Computed values

At the r²SCAN level, B (interstitial) at the commensurate heterointerface of tetragonal-structure MoSi2(110) and Ti(0001) (Γ = 1/0.71 atoms/nm², 4:9 interface supercell, twisted by 0.1°, Ti lattice strained 2.8% and 2.5%) (remark: not checked against measurements; an idealized interface, with no sites tried inside the Ti; a lower, rearranged form isn't counted; the conductor would break within itself first) shows a free-surface segregation energy from an interstitial site in bulk MoSi2 (negative if bound) (solute on the Ti fracture surface) of -2.53 eV.